{"formula": "Si2N2O", "sg": "Cmc21", "case": "vacancy of N next to a vacancy of Si", "xc": "HSE06", "remark": "v_N–v_Si can rearrange into a lower defect; another spin is within 0.1 eV", "net magnetic moment of the defect with charge +2 [μB]": 3}